{"formula": "In2Ga2STe3", "sg": "P3m1", "case": "-1.5% (0001) biaxial strain", "xc": "r²SCAN+D3(BJ)", "lattice constant a [Å]": 4.023, "lattice constant c [Å]": 17.16, "density [g/cm³]": 5.410, "mean distance to the nearest neighbour [Å]": 2.604, "shortest distance from Ga to its first shell of neighbours [Å]": 2.423, "longest distance from Ga to its first shell of neighbours [Å]": 2.652}
{"formula": "V4AuCuC2", "sg": "P-6m2", "xc": "r2SCAN", "lattice constant a [Å]": 2.901, "lattice constant c [Å]": 13.00, "density [g/cm³]": 8.555, "mean distance to the nearest neighbour [Å]": 2.182}